Calculated properties

formula; symmetry; system; theory; result; experiment
ordered Hg0.4Zn0.6S; C2; -; r²SCANh, of the electrons alone, at long wavelengths; "birefringence δ 0.035; real part of the refractive index 2.484"; -
Mg2BeTeSe2; Imm2; -; G0W0 with spin-orbit coupling; calculated VBM–CBM gap 4.11 eV; -
barium gallate (BaGa2O4); P2_1; -; r²SCAN; "algebraically smallest principal piezoelectric strain constant under a polar-axis field -6.6 pC/N; largest squared coupling factor of the thickness-shear mode 3.9 %; maximum effective transverse piezoelectric coefficient e31,f 0.69 C/m²; maximum energy harvesting figure of merit e31,f²/ε 4.3 GPa"; -
VW3; Fm-3m; (221) surface; r²SCAN; surface energy 3.71 J/m2; -
CaNpO4; Cmmm; -; r²SCAN+U; bulk modulus B_0 115 GPa; -
barium pernitride (BaN2); C2/c; -; r²SCAN; formation enthalpy -0.68 eV/atom; formation enthalpy = -41 kcal/mol (298 K)
Ca6PbN2Se; Fm-3m; -; HSE06; mean atomic volume 22.6 Å3/atom; -
GdLuO3; Ibca; -; HSE06; "calculated minimum vertical gap between the valence and conduction bands 5.11 eV; calculated E_g (with SOC) 5.00 eV"; -
LaBN2; P2_1; (100) facet; r²SCAN+rVV10; valence band maximum below the vacuum level 5.05 eV; -
MgIrB4; Pbam; -; r²SCAN; "58.4 nm reflectivity calculated with time-dependent DFT 27.6 %; 30.4 nm reflectivity calculated with time-dependent DFT 1.04 %; TDDFT absorption depth at 58.4 nm 8.7 nm; TDDFT absorption depth at 30.4 nm 24.4 nm"; -
Ba2MgIrO6; Fm-3m; -; r²SCAN; formation enthalpy -2.31 eV/atom; -
Cu7Ni2Te12; P-31m; -; r²SCAN+rVV10; "crystal density 7.12 g/cm^3; decomposition energy (negative if stable) 31 meV atom⁻¹; energy of cohesion 3.36 eV/atom; total density of states (TDOS) at E_F 0.58 per eV per atom"; -